Simulation summary

a-SiO₂ slab with 4.1 surface OH per nm², reaction O-H* + Hf(NMe2)4 → O-Hf(NMe2)3* + HNMe2 (Hf(NMe2)4 = tetrakis(dimethylamido)hafnium) at a full inhibitor layer of butanoic acid (bound by nPrCOOH + OH* → C4H7O2* + H2O; 3.4 per nm²), less one molecule per cell,, lateral cell area: 1.45 nm²; HSE06-D3(BJ)//r2SCAN+rVV10 (remark: not checked against measurements; from a constrained structure, not a true saddle; one patch of a glass that a learned potential made; the slab has a lower form; the true top may be higher); transition-state energy (relative to the separated reactants): -0.73 eV; activation barrier (from the adsorbed state): 0.19 eV
clean tungsten (110) surface, reaction Ru(EtCp)2 → C14H17Ru* + H* (by C-H scission; Ru(EtCp)2 = bis(ethylcyclopentadienyl)ruthenium) at a full inhibitor layer of ethanol (bound by EtOH → C2H5O* + ½ H2; 6.7 per nm²), less one molecule per cell,, lateral cell area: 1.48 nm²; r2SCAN+rVV10 (remark: not checked against measurements; the reference layer relaxed to a lower form); transition-state energy (relative to the separated reactants): 0.93 eV; activation barrier (from the adsorbed state): 1.54 eV; shift of the transition-state energy by the inhibitor (inhibited less uninhibited surface, each at its best site): 4.95 eV; reaction energy (from the separated reactants to the adsorbed products): 0.13 eV
a-Si₃N₄ with 4.3 NH₂/nm² and 4.3 NH/nm², reaction [C2H3O2]* + Ru(PhEt)(Et-chd) → [C2H3O2]Ru(PhEt)* + Et-chd (Ru(PhEt)(Et-chd) = (1-ethyl-1,4-cyclohexadiene)(ethylbenzene)ruthenium) at a full inhibitor layer of acetic acid (bound by AcOH + NH2* → C2H3O2* + NH3; 4.3 per nm²), lateral cell area: 1.16 nm²; optB88-vdW//r2SCAN+rVV10 (remark: not checked against measurements; from a constrained structure, not a true saddle; its edge-sharing tetrahedra may be unusually reactive; one patch of a glass that a learned potential made; the products lie above the transition state; the slab has a lower form); transition-state energy (relative to the separated reactants): 1.25 eV
a-HfO₂ slab with 6.7 surface OH per nm², reaction O-H* + HfCl4 → O-HfCl3* + HCl at a full inhibitor layer of 2,2,6,6-tetramethyl-3,5-heptanedione (enol) (bound by Hthd + OH* → C11H19O2* + H2O; 1.7 per nm²), lateral cell area: 1.19 nm²; HSE06-D3(BJ)//r2SCAN+rVV10 (remark: not checked against measurements; a surface atom is drawn up, over an unknown barrier; an unconfirmed saddle; one patch of a glass that a learned potential made); transition-state energy (relative to the separated reactants): 0.43 eV; activation barrier (from the adsorbed state): 1.03 eV; shift of the transition-state energy by the inhibitor (inhibited less uninhibited surface, each at its best site): 2.20 eV
clean ruthenium (0001) surface, reaction [C4H9S]* + Ru(chd)(CO)3 → [C4H9S]Ru(chd)(CO)2* + CO (Ru(chd)(CO)3 = tricarbonyl(1,3-cyclohexadiene)ruthenium) at a full inhibitor layer of butanethiol (bound by BuSH → C4H9S* + ½ H2; 5.7 per nm²), lateral cell area: 1.57 nm²; r2SCAN+rVV10 (remark: not checked against measurements; from a constrained structure, not a true saddle); transition-state energy (relative to the separated reactants): 5.97 eV; activation barrier (from the adsorbed state): 6.44 eV
amorphous Al2O3 with 7.2 OH per nm², reaction O-[C4H12NSi]* + Hf(NMe2)4 → O-Hf(NMe2)3* + [C4H12NSi]NMe2 (Hf(NMe2)4 = tetrakis(dimethylamido)hafnium) at a full inhibitor layer of bis(dimethylamino)dimethylsilane (bound by SiMe2(NMe2)2 + H* → SiC4H12N* + C2H7N; 1.8 per nm²), 1.11 nm² cell; r2SCAN+rVV10 (remark: not checked against measurements; from a constrained structure, not a true saddle; one patch of a glass that a learned potential made; the slab has a lower form); transition-state energy (relative to the separated reactants): 1.35 eV; activation barrier (from the adsorbed state): 1.99 eV